Calculated properties

- K<sub>2</sub>ScBiTe<sub>4</sub> [P2/m], Sn<sub>Bi</sub>, 1 in 4: mBEEF (remark: doubtful: it includes the strain energy of another functional's geometry) substitution energy 0.4 eV